PET-OMat-S (machine-learned potential) run on cubic ScCo4Zn (F-43m, #216), [111] axis strained uniaxially by +4.5% finished: lowest optical-branch frequency at the BZ center (negative for an imaginary mode) = 110.1 1/cm
DFT (r2SCAN) run on rhombohedral YIn3GaN5 (R3m, #160) finished: lowest optical-branch frequency at the BZ center (negative for an imaginary mode) = 39.64 1/cm
DFT (PBEsol) run on trigonal CaSn2Te3 (P-3m1, #164) finished: lowest optical-branch frequency at the BZ center (negative for an imaginary mode) = 55.28 1/cm, mean phonon thermal conductivity κph at a temperature of 300 K = 2.142 W m-1 K-1, lattice contribution to the thermal conductivity normal to the c axis at 300 K = 2.125 W m-1 K-1, lattice thermal conductivity parallel to c (300 K) = 2.177 W m-1 K-1, direction-averaged lattice contribution to the thermal conductivity at 300 K with every element isotopically pure = 2.168 W m-1 K-1
DFT (r2SCAN) run on cubic ScNbFe4 (F-43m, #216) finished: lowest optical-branch frequency at the BZ center (negative for an imaginary mode) = 160.4 1/cm
DFT (r2SCAN) run on orthorhombic Pb2BiInS5 (Cmc2_1, #36), cell parameters taken from Ba2BiInS5 finished: lowest optical-branch frequency at the BZ center (negative for an imaginary mode) = -35.19 1/cm
PET-OMat-S (machine-learned potential) run on rhombohedral CsRbK2ZnAs2 (R3m, #160) finished: lowest optical-branch frequency at the BZ center (negative for an imaginary mode) = 28.43 1/cm
DFT (r2SCAN) run on rhombohedral Al5N2P3 (R3m, #160), -2.4% uniaxial deformation along [11-20], cell otherwise fixed finished: lowest optical-branch frequency at the BZ center (negative for an imaginary mode) = 77.14 1/cm
r²SCAN+rVV10 run on tetragonal Ni5SbTe2 (I4/mmm, #139), external pressure of 2 GPa finished: lowest optical-branch frequency at the BZ center (negative for an imaginary mode) = 72.72 1/cm
hybrid DFT (HSE06) run on C49 hafnium disilicide, (010)-plane biaxial strain: +1.5% finished: lowest optical-branch frequency at the BZ center (negative for an imaginary mode) = 103.9 1/cm
rVV10 run on PbAt2 (P63mc), +2.4% uniaxial strain along [11-20], other dimensions held finished: lowest optical-branch frequency at the BZ center (negative for an imaginary mode) = 13.90 1/cm
MACE-MPA-0 (machine-learned potential) run on orthorhombic Cu2GeS2Se (Imm2, #44), (001)-plane biaxial strain: +1% finished: lowest optical-branch frequency at the BZ center (negative for an imaginary mode) = 65.47 1/cm
DFT (PBEsol) run on MgSc2Rh (P4mm), at 6 GPa finished: lowest optical-branch frequency at the BZ center (negative for an imaginary mode) = 139.2 1/cm
DFT (PBEsol) run on Na2LaYSe4 (P2/m) finished: lowest optical-branch frequency at the BZ center (negative for an imaginary mode) = 59.24 1/cm, relative permittivity εr (electronic contribution, averaged over directions) = 6.143, directionally averaged long-wavelength refractive index = 2.479
hybrid DFT (HSE06) run on antifluorite Rh2As finished: lowest optical-branch frequency at the BZ center (negative for an imaginary mode) = 237.7 1/cm
optB88-vdW run on rhombohedral Sb3As (R-3m, #166) finished: lowest optical-branch frequency at the BZ center (negative for an imaginary mode) = 44.85 1/cm
DFT (r2SCAN) run on YCuSe2 (Pnma) finished: lowest optical-branch frequency at the BZ center (negative for an imaginary mode) = 33.12 1/cm, mean phonon thermal conductivity κph at a temperature of 300 K = 1.217 W m-1 K-1, direction-averaged lattice contribution to the thermal conductivity at 300 K with every element isotopically pure = 1.219 W m-1 K-1